compound; symmetry; case; method; remark; result
TaVO5; P21/c; V vacancy, site 4e at 0.15 0.74 0.56, in the growth that favours it most; r2SCAN with HSE06 band edges; -; formation energy with Fermi level at valence band top (charge +3) 0.22 eV
HfTiO4; I41/a, No. 88; Ti self-interstitial, in the growth environment that most promotes this defect; r2SCAN with HSE06 band edges; further charges may be stable; formation energy with Fermi level at valence band top (charge +1) -0.78 eV
α-GaN; -; Fe in an interstitial position, in the growth environment that most promotes this defect; r2SCAN with HSE06 band edges; -; formation energy with Fermi level at valence band top (charge +3) 1.23 eV
AgZnAlF6; P-31c, No. 163; In dopant on a Zn site, in the growth environment that most promotes this defect; r2SCAN with HSE06 band edges; further charges may be stable; formation energy with Fermi level at valence band top (charge +1) -0.72 eV